Task: estimate the LDA result for Zr6IrBiSb (space group P-6) (remark: doubtful: it includes the strain energy of another functional's geometry).
Answer: energy of mixing ΔE_mix (reference states: Zr6IrSb2 and Zr6IrBi2, both in space group P-62m) -1.156 meV atom⁻¹